Simulation summary

OFR2 run on rubidium magnesium copper telluride (RbMgCuTe2) in I-4m2, +3% uniaxial strain along [110] finished: electron band mass = 0.19 mₑ
DFT-r2SCAN run on lutetium bismuth oxide (LuBiO4) in I41/amd finished: electron band mass = 0.23 mₑ
DFT-r2SCAN run on In2AlGa2P4As in Cm, -1.2% uniaxial strain along [100] finished: electron band mass = 0.13 mₑ
v2-sregTM run on Fr3KBr4 in Cmmm, -3% uniaxial strain along [010] finished: electron band mass = 0.36 mₑ
DFT-r2SCAN run on lead zinc tin sulfide (Pb2ZnSn3S6) in C2/m finished: electron band mass = 0.17 mₑ
r2SCAN+rVV10 run on titanium zirconium tin sulfide (Ti2ZrSnS8) in P2/m (remark: doubtful) finished: electron band mass = 0.50 mₑ
GLLB-SC run on Ga3BP4 in I-42m, at 3 GPa finished: electron band mass = 0.32 mₑ
DFT-PBEsol run on SrNiTeO6 in P312 finished: electron band mass = 1.98 mₑ
HSE06+D3 run on PSF3 (thiophosphoryl fluoride) in Pmn21, at 2 GPa finished: electron band mass = 0.58 mₑ
PBEsol+D3(BJ) run on Ge2N2O in Imm2 finished: electron band mass = 0.33 mₑ
MGGAC run on CS2 (carbon disulfide) in Pbcn (remark: doubtful) finished: electron band mass = 1.72 mₑ
DFT-HSE06 run on LiAgAlInS4 in I-4 finished: electron band mass = 0.29 mₑ
DFT (LDA) run on calcium platinum oxide (CaPtO3) in P6322 (remark: doubtful) finished: electron band mass = 1.69 mₑ
DFT-r2SCAN run on GaBr2 (gallium dibromide) in Cm, on the lattice of GaI2 (remark: doubtful) finished: electron band mass = 1.19 mₑ
DFT (LDA) run on lead cadmium zinc selenide (PbCd2ZnSe4) in P1, P1 order with 58% unlike pairs finished: electron band mass = 0.31 mₑ
DFT (LDA) run on potassium lithium niobium sulfide (KLiNb2S6) in R3 finished: electron band mass = 1.03 mₑ
DFT-r2SCAN run on LuBiC3N6 in R3, +2% biaxial strain in the (0001) plane, other dimensions held finished: electron band mass = 1.30 mₑ
DFT-PBEsol run on CaZnPH in P63mc finished: electron band mass = 0.39 mₑ
DFT-HSE06 run on BeO in P42/mnm, -3% uniaxial strain along [100], other dimensions held finished: electron band mass = 0.59 mₑ
DFT-r2SCAN run on beryllium arsenide (BeAs2) in C2/c, +0.8% biaxial strain in the (001) plane finished: electron band mass = 0.18 mₑ
DFT-PBEsol run on SbIn3S6 in P21/m finished: electron band mass = 0.36 mₑ
r2SCAN+rVV10 run on FeC4O4 in Ibam, +2% uniaxial strain along [100], other dimensions held (remark: doubtful) finished: electron band mass = 6.79 mₑ
DFT-r2SCAN run on Ac2SeTeF2 in P-3m1 finished: electron band mass = 0.35 mₑ
r2SCAN+D3(BJ) run on tin platinum oxide (SnPtO4) in Cmmm (remark: doubtful: the gap is so narrow that the bands may be inverted) finished: electron band mass = 0.29 mₑ
r2SCAN+rVV10 run on palladium aluminum fluoride (PdAl2F8) in C2/m (remark: doubtful) finished: electron band mass = 8.18 mₑ
rVV10 run on C3H7PO2 in P-1, at 2 GPa (remark: doubtful) finished: electron band mass = 4.76 mₑ
DFT-r2SCAN run on barium titanium sulfide (BaTiS4) in C2/c, +1% biaxial strain in the (100) plane (remark: doubtful) finished: electron band mass = 2.71 mₑ
LAK run on BeMnS2 in I-42d (remark: doubtful) finished: electron band mass = 2.52 mₑ
r2SCAN+rVV10 run on Sn2GeSe6 in P-3m1 finished: electron band mass = 0.36 mₑ
DFT-PBEsol run on sodium copper vanadium sulfide (NaCu2VS4) in P-42m, -1.2% uniaxial strain along [110] finished: electron band mass = 2.76 mₑ
r2SCAN+D3(BJ) run on WMoAs2Br2 in P3m1, +1% biaxial strain in the (0001) plane finished: electron band mass = 0.55 mₑ
DFT-PBEsol run on RbYCl2Br2 in R3m (remark: doubtful) finished: electron band mass = 2.23 mₑ